First-principles data

| Crystal | Space group | System | Theory | Remark | Result | experiment |
|---|---|---|---|---|---|---|
| 2H-SnS2 | - | - | DFT (LDA) | - | energy of formation -0.50 eV/atom | formation enthalpy = -153.6 kJ/mol, or -0.5307 eV/atom (298 K) |
| (100) CoCuSi2 surface | Pmn21, orthorhombic | 6.8 Å film | DFT-PBE | - | mean distance to the nearest neighbour 2.264 Å; distance between the film's outermost nuclei 5.106 Å; shortest distance between two atoms 2.220 Å | - |
| Hf3TiC2N2 | R3m, rhombohedral | neutral vacant Hf site (site 3 of 3), 32-atom cell, from the pure elements | SevenNet-l3i5 (machine-learned potential) | - | defect formation energy 5.44 eV | - |
| TiMoN | P3m1, trigonal | neutral Ti-on-Mo antisite, 27-atom cell | DFT-PBEsol | - | density of states within about 0.4 eV of the Fermi level 0.444 states/eV per atom | - |
| (111) L12-ordered PtFe3 surface | - | 6.5 Å film | DFT-PBE | - | mean distance to the nearest neighbour 2.620 Å; distance between the film's outermost nuclei 4.342 Å; shortest distance between two atoms 2.605 Å | - |
| BeSnAs2 | R3m | - | MACE-MPA-0+D3(BJ) (machine-learned potential) | - | energy of formation -0.07 eV/atom | - |
| Fe4Co | C2/c | (001) surface, 4.4 Å film | DFT-r2SCAN | doubtful: it includes the strain energy of another functional's geometry | surface energy 3.90 J/m2 | - |
| VO2 | - | (100) surface slab, about 11 Å thick | RPBE | - | density of states within about 0.2 eV of the Fermi level 0.425 states/eV per atom; spin polarisation near the Fermi level 98.25 %; largest spin moment on one atom 1.257 μB | - |
| CrMnTe2 | R3m | (11-20) surface, 8.9 Å film | DFT-PBE | - | mean distance to the nearest neighbour 2.665 Å; distance between the film's outermost nuclei 6.331 Å; shortest distance between two atoms 2.595 Å | - |
| δ-WN | P-6m2 | S substituting for N, 1 in 18 | DFT-PBEsol | - | lattice constant a 2.870 Å; lattice constant c 2.901 Å; mean distance from the doped site to its 6 nearest neighbours 2.324 Å; change in volume per atom 2.441 % | - |
| (10-11) Sn4P3 surface | R-3m, rhombohedral | 6.9 Å film | PBE+D3 | doubtful | density of states within about 0.2 eV of the Fermi level 0.327 states/eV per atom | - |
| (100) Ag2CuSn surface | Pmn21, orthorhombic | 4.6 Å film | DFT-r2SCAN | - | work function 4.44 eV | - |
| Y3ScO6 | R3 | Cd substituting for Y (site 3 of 3), 1 in 9 | DFT-PBE | - | substitution energy 7.91 eV | - |
| WMo4 | Fmmm | (010) surface, 8.9 Å film | DFT-PBE | doubtful: it includes the strain energy of another functional's geometry | surface energy 2.97 J/m2 | - |
| Sn2GeSi3N8 | Pm, monoclinic | neutral vacant N site (site 1 of 8), 28-atom cell, from the pure elements | DFT-PBEsol | - | defect formation energy 3.14 eV | - |
| Sc2InN3 | P-3m1, trigonal | Pb-on-In substitution, under +3% of biaxial strain in the (0001) plane ({111} on the underlying cubic axes), 1 in 4 | revPBE | doubtful: it includes the strain energy of another functional's geometry | substitution energy 2.37 eV | - |